{"compound": "In7Pd3", "space_group": "Im-3m, No. 229", "system": "(100) slab, terminated by Pd over 4 In and, on the other side, terminated by Pd4In4 over Pd", "method": "DFT-r2SCAN", "average surface energy [J/m2]": 1.03, "average of the principal surface stresses (mean of both faces, tension positive) [N/m]": 0.3}